- tetragonal lead bromochloride (space group P4/nmm, tetragonal): PBEsol (remark: without LO-TO splitting) highest phonon wavenumber at q = 0 (without LO–TO splitting) 179 1/cm
- TaMo2Pt (space group P42/mmc): r²SCAN heat of formation -0.22 eV/atom